DFT results

Calculations on Cu₂GeS₂Se in Imm2, #44 with r2SCAN+rVV10 yield an E_form of -0.38 eV per atom.
With optB86b-vdW, we obtain for La3Ta2N6 in I4/mmm an E_form of -1.60 eV per atom.
With r2SCANh, we obtain for NaAgGa₂O₄ (sodium silver gallium oxide) in P-3m1, #164 an E_form of -1.75 eV per atom.
With DFT (r2SCAN), we obtain for HfTcB₂ (hafnium technetium boride) in Pnma, #62 an E_form of -0.77 eV per atom.